substitutional defect Br_S in an unsupported 1T-PtS2 sheet one monolayer thick was studied in HSE06 (remark: such values missed their lab check), where its E(+1/0) - E_VBM equals 1.36 eV, its E_CBM - E(+1/0) equals 1.33 eV, its Fermi-level position of the +1/0 charge-state transition, with the vacuum level as zero equals -5.66 eV, its E(0/−1) - E_VBM equals 2.39 eV, its E_CBM - E(0/−1) equals 0.30 eV and its Fermi-level position of the 0/-1 charge-state transition, with the vacuum level as zero equals -4.63 eV.
Interstitial F in monoclinic HfO2 (P21/c) (net spin 2 μB at charge +1 and 1 μB at charge 0, in a metastable form at charge +1) was studied in HSE06 (remark: the same atoms are lower as another defect; the host itself traps this carrier about as well), where its E(+1/0) - E_VBM equals 0.32 eV and its E_CBM - E(+1/0) equals 5.40 eV.
substitutional defect Re_Zr in an unsupported 1T-ZrS2 sheet one monolayer thick was studied in HSE06 (remark: such values missed their lab check), where its E(−1/−2) - E_VBM equals 2.26 eV, its E_CBM - E(−1/−2) equals -0.21 eV and its Fermi-level position of the -1/-2 charge-state transition, with the vacuum level as zero equals -4.85 eV.
Within HISS, Sb incorporated on the N sublattice in gallium nitride GaN (net spin 1 μB at charge +1 and 0 μB at charge 0) (remark: this method missed its lab check) is found to have an E(+1/0) - E_VBM of 1.22 eV and an E_CBM - E(+1/0) of 2.84 eV.
A complex of the H interstitial and a substitutional Sn atom in Ge (net spin 0 μB at charge +1 and 1 μB at charge 0, in a metastable form at charge +1) was studied in HISS (remark: one charge is never the lowest (negative U); the pair isn't bound at some charges; one charge would lose its carrier to a band; this method missed its lab check), where its E(+1/0) - E_VBM equals -0.02 eV and its E_CBM - E(+1/0) equals 1.08 eV.
interstitial O in amorphous InGaZnO4 (at a site where it rests at charge 0 as a peroxide ion, with O bonded to Ga at 1.95 Å, Ga at 2.16 Å, and O bonded to Zn at 1.99 Å, Ga at 2.03 Å) was studied in HSE06 (remark: a learned potential made the glass; not checked against measurements, and a related check on crystals missed; one site in one model; includes a lasting rearrangement of the glass), where its E(0/−2) - E_VBM equals 2.12 eV.
Within HSE06, (Ta_MoV_Se) pair in suspended monolayer 2H-MoSe2 (remark: such values missed their lab check) is found to have an E(0/−1) - E_VBM of 0.59 eV, an E_CBM - E(0/−1) of 1.39 eV and a Fermi-level position of the 0/-1 charge-state transition, with the vacuum level as zero of -5.13 eV.
Within HSE06, Ir on Si's site in α-quartz SiO2 (P3221) (in its lowest form at each charge) (remark: not checked against measurements) is found to have an E(0/−1) - E_VBM of 4.48 eV, a pressure coefficient of the (0/-1) transition level relative to the valence band maximum of -134 meV/GPa and a d(E_C − E_T)/dp, 0/-1 level of 239 meV/GPa.
Within r²SCAN+rVV10, isolated yttrium adatom on an unsupported 2H-WS2 monolayer (remark: the same atoms are lower as another defect; such values missed their lab check) is found to have an E(+1/0) - E_VBM of 1.31 eV, an E_CBM - E(+1/0) of 0.66 eV and a Fermi-level position of the +1/0 charge-state transition, with the vacuum level as zero of -4.64 eV.
C incorporated on the Zn sublattice in zinc oxide ZnO was studied in r²SCAN with HSE06 band edges + a hydrogenic model with r²SCAN's band mass (remark: the host's gap may be too narrow), where its E(+2/+1) - E_VBM equals 2.41 eV, its E_CBM - E(+2/+1) equals 0.13 eV, its E(+1/0) - E_VBM equals 2.51 eV and its E_CBM - E(+1/0) equals 0.03 eV.
Within DD-r²SCAN, an O vacancy in monoclinic hafnium zirconium oxide HfZrO4 (#7) (on the O site with 2 Hf + 2 Zr neighbours at a mean 2.19 Å, net spin 0 μB at charge 0 and 1 μB at charge -1, in a metastable form at charge 0) is found to have an E(0/−1) - E_VBM of 5.47 eV and an E_CBM - E(0/−1) of 0.86 eV.
Within DD-r²SCAN, a complex of a N vacancy and C incorporated on the N sublattice in aluminum nitride AlN (in its lowest form at each charge) (remark: not checked against measurements) is found to have an E(+1/0) - E_VBM of 2.00 eV, a pressure coefficient of the (+1/0) transition level relative to the valence band maximum of -21 meV/GPa and a d(E_C − E_T)/dp, +1/0 level of 65 meV/GPa.
Within HSE06, substitutional defect Te_Se in an unsupported 1T-SnSe2 sheet one monolayer thick (remark: one charge is never the lowest in HSE06 (negative U); such values missed their lab check) is found to have an E(+2/+1) - E_VBM of 0.26 eV, an E_CBM - E(+2/+1) of 1.26 eV and a Fermi-level position of the +2/+1 charge-state transition, with the vacuum level as zero of -6.31 eV.
Within DD-r²SCAN, a complex of N incorporated on the O sublattice and F incorporated on the O sublattice in β-Ga2O3 (#12) (in its lowest form at each charge) (remark: its two charges lie on unlike sites or axes; not checked against measurements) is found to have an E(+1/0) - E_VBM of 2.69 eV, a pressure coefficient of the (+1/0) transition level relative to the valence band maximum of 5 meV/GPa and a d(E_C − E_T)/dp, +1/0 level of 40 meV/GPa.
Within HSE06, a N vacancy in sinoite (Si2N2O) (net spin 0 μB at charge +3 and 1 μB at charge +2) (remark: the same atoms are lower as another defect; one charge is never the lowest (negative U)) is found to have an E(+3/+2) - E_VBM of 0.88 eV and an E_CBM - E(+3/+2) of 5.72 eV.
The H interstitial in 3R-MoS2 (#160) was studied in G₀W₀@r²SCAN + r²SCAN+rVV10 relaxation energies (remark: a lower state may be missing; a charge may not be stable; not converged with the cell's size; not checked against measurements), where its E(+1/0) - E_VBM equals 0.85 eV and its E(0/−1) - E_VBM equals 1.08 eV.
Within HSE06, (Fe_WV_Se) pair in suspended monolayer 2H-WSe2 (remark: such values missed their lab check) is found to have an E(−1/−2) - E_VBM of 2.11 eV, an E_CBM - E(−1/−2) of -0.03 eV and a Fermi-level position of the -1/-2 charge-state transition, with the vacuum level as zero of -3.37 eV.
Mg incorporated on the Ge sublattice in argutite (GeO2) was studied in HSE06 (remark: the host's gap may be too narrow), where its E(0/−1) - E_VBM equals 0.50 eV, its E_CBM - E(0/−1) equals 3.30 eV, its E(−1/−2) - E_VBM equals 0.81 eV and its E_CBM - E(−1/−2) equals 3.00 eV.
Within r²SCAN with HSE06 band edges, Ru incorporated on the In sublattice in bixbyite In2O3 (on the 8a site with 6 O neighbours at a mean 2.18 Å) (remark: less sure for a partly filled d or f shell; the host's gap may be too narrow) is found to have an E(+2/+1) - E_VBM of 1.68 eV and an E_CBM - E(+2/+1) of 0.92 eV.
Within HSE06, a complex of an O vacancy and an Al vacancy in theta-Al2O3 (in its lowest form at each charge) (remark: not checked against measurements) is found to have an E(0/−1) - E_VBM of 1.62 eV, a pressure coefficient of the (0/-1) transition level relative to the valence band maximum of 6 meV/GPa and a d(E_C − E_T)/dp, 0/-1 level of 39 meV/GPa.
The Mo interstitial in cubic dysprosium oxide Dy2O3 (#206) was studied in r²SCAN with HSE06 band edges (remark: a lower state may be missing; less sure for a partly filled d or f shell; an unsure finite-size correction; a charge may not be stable; the host's gap may be too narrow), where its E(+5/+4) - E_VBM equals 1.30 eV, its E_CBM - E(+5/+4) equals 4.16 eV, its E(+4/+3) - E_VBM equals 1.44 eV and its E_CBM - E(+4/+3) equals 4.01 eV.
Mg on Ge's site in GeSi3 (P-4m2) (an ordered alloy) was studied in r²SCAN with HSE06 band edges (remark: a charge may not be stable; this method missed its lab check), where its E(−1/−2) - E_VBM equals 0.76 eV and its E_CBM - E(−1/−2) equals 0.17 eV.
Li on In's site in zinc-blende InP (F-43m) (in its lowest form at each charge) was studied in DD-r²SCAN, where its E(−1/−2) - E_VBM equals 0.35 eV, its pressure coefficient of the (-1/-2) transition level relative to the valence band maximum equals -12 meV/GPa and its d(E_C − E_T)/dp, -1/-2 level equals 100 meV/GPa.
Within r²SCAN with HSE06 band edges, interstitial Cr in C (Fd-3m) (remark: a lower state may be missing; less sure for a partly filled d or f shell; the host's gap may be too narrow) is found to have an E(+1/0) - E_VBM of 1.33 eV, an E_CBM - E(+1/0) of 3.97 eV, an E(0/−1) - E_VBM of 3.80 eV and an E_CBM - E(0/−1) of 1.50 eV.
O interstitial in amorphous In-Ga-O (In:Ga = 2:1) (at a site where it rests at charge 0 as a peroxide ion, with O bonded to Ga at 1.88 Å, In at 2.39 Å, and O bonded to Ga at 1.90 Å, In at 2.23 Å) was studied in r²SCAN (remark: a learned potential made the glass; not checked against measurements, and a related check on crystals missed; one site in one model), where its E(0/−2) - E_VBM equals 0.47 eV.
Within DD-RSH-CAM, the F interstitial in indium arsenide InAs (remark: a lower state may be missing; spin-orbit coupling matters here, and is left out; a charge may not be stable; this method missed its lab check) is found to have an E(+1/−1) - E_VBM of 0.05 eV and an E_CBM - E(+1/−1) of 0.49 eV.
Within r²SCAN, N on O's site in amorphous In-Ga-Zn oxide (In:Ga:Zn = 2:1:2) (at an O site originally bonded to Ga at 1.90 Å, In at 2.04 Å, In at 2.11 Å) (remark: a learned potential made the glass; not checked against measurements, and a related check on crystals missed; one site in one model) is found to have an E(+1/−1) - E_VBM of 0.36 eV.
Within HSE06, Ga incorporated on the Pb sublattice in rhombohedral lead zirconium titanium oxide Pb2ZrTiO6 (#160) (on the 3a site with 9 O neighbours at a mean 2.77 Å) (remark: the host's gap is unsure; not checked against measurements) is found to have an E(+1/−1) - E_VBM of 2.41 eV and an E_CBM - E(+1/−1) of 1.52 eV.
The Ti interstitial in Si (net spin 3 μB at charge +1 and 2 μB at charge 0) was studied in DD-r²SCAN (remark: this level is far from its measurements), where its E(+1/0) - E_VBM equals 1.01 eV and its E_CBM - E(+1/0) equals 0.14 eV. Experimentally, Si (Fd-3m) has a defect level above the valence band of 0.89 eV (for Ti, donor (0/+), interstitial) and a defect level below the conduction band of 0.27 eV (for Ti, 298 K, donor, interstitial).
Within HSE06, Hg incorporated on the Si sublattice in zinc blende SiGe (#216) (an ordered alloy, net spin 2 μB at charge 0 and 1 μB at charge -1) (remark: the spin is unsure) is found to have an E(0/−1) - E_VBM of 0.33 eV and an E_CBM - E(0/−1) of 0.76 eV.
The Mg interstitial in tetragonal ZrO2 was studied in DD-RSH-CAM (remark: a lower state may be missing; this method missed its lab check), where its E(+2/+1) - E_VBM equals 5.83 eV and its E_CBM - E(+2/+1) equals 0.83 eV.
The Fe interstitial in 4H-SiC (net spin 3 μB at charge +1 and 2 μB at charge 0, in a metastable form at charge 0) was studied in HISS (remark: this method missed its lab check), where its E(+1/0) - E_VBM equals 2.68 eV and its E_CBM - E(+1/0) equals 1.01 eV.